r2SCAN+rVV10 on rev-vdW-DF2 geometries run on adsorbate-free α-Al2O3(0001), ordered monolayer of the carboxylic acid C13H10O2 (R-COOH → RCOO* + H*, R = biphenyl-4-yl, H* on a surface anion), molecular coverage 5.11 nm⁻², 2 per periodic cell (remark: this kind of calculation missed its lab check; such changes were mostly too negative) finished: change in work function on coating (the step in the vacuum level, with no band bending) = -0.96 eV
transition-state theory on RPBE//r2SCAN+rVV10 run on clean (110)-oriented InP surface, reaction Zn(CH3)2(g) → ZnCH3* + CH3* (dissociative adsorption; ZnCH3 goes to the P atom and CH3 to the In atom) at two bonded surface atoms (bare In and bare P), surface cell area 1.47 nm² (remark: r2SCAN+rVV10 missed its lab check on barriers) finished: log10 of the rate of crossing the barrier in s⁻¹ (from the gas at 1 Torr, per free site, 400 °C) = -1.9, log10 of the rate of crossing the barrier in s⁻¹ (from the gas at 1 Torr, per free site, 550 °C) = -1.2, log10 of the rate of crossing the barrier in s⁻¹ (from the gas at 1 Torr, per free site, 700 °C) = -0.7
r2SCAN+rVV10 run on clean W(110) surface, O atom (bonded to H and C, and to W of the surface; donating an H bond to O) of intact adsorbed acetylacetone (enol), θ = 0.88 nm⁻² finished: bond length O-H = 1.00 Å, bond length O-C = 1.46 Å, bond length O-W (to the surface) = 2.19 Å, hydrogen-bond length from H to its acceptor (donated to O) = 1.65 Å, height above the adsorbate-free surface's top heavy atom = 2.2 Å
rev-vdW-DF2 run on scission of surface-bound CH3CC into surface-bound CH3C and a carbon adatom on the Si termination of Mo3Si(110) finished: C-C distance in the transition state (breaking bond) = 2.10 Å, magnitude of the transition state's imaginary frequency (rigid slab) = 393 cm-1, net Bader charge on the adsorbate in the transition state = -1.97 e, zero-point correction to the forward barrier = -0.08 eV
hybrid DFT (HSE06) run on anatase TiO2 in I41/amd, Cu on Ti's site, charge 0, spin 3/2, about C2v symmetry, nucleus: Ti with 6 O at 1.88 to 1.98 Å, 3.75 Å from the atom with the most spin, mean of 2 alike (remark: not checked against measurements; a lower, rearranged state exists) finished: quadrupole coupling eQVzz/h of ⁴⁷Ti = -7.57 MHz, field-gradient asymmetry η = 0.41
r2SCAN+rVV10//rev-vdW-DF2 run on loss of one O atom from adsorbed CF3C(O)2CHC(O)CF2O to the Cu(111) surface, leaving CF2C(O)CHC(CF3)(O)O* and O* (remark: the same calculation in rev-vdW-DF2 missed its lab check) finished: activation barrier from the adsorbed reactant = 1.75 eV
r2SCAN+rVV10 run on clean Ru(0001) surface, reaction HfCl4 → HfCl3* + Cl* at a full inhibitor layer of 2,2,6,6-tetramethyl-3,5-heptanedione (enol) (bound by Hthd → C11H19O2* + ½ H2; 1.9 per nm²), 1.57 nm² surface unit cell (remark: other bonds change too; the inhibitors move aside, over an unknown barrier) finished: reacting Hf-Cl distance at the transition state = 3.33 Å, reacting Hf-Ru distance at the transition state = 3.28 Å, reacting Cl-Ru distance at the transition state = 3.41 Å
r2SCAN with spin–orbit coupling run on cubic TaN, after r2SCAN structural relaxation (remark: the lattice has imaginary phonons at 295 K in one or more functionals) finished: mean Fermi velocity = 10.8 ×10⁵ m/s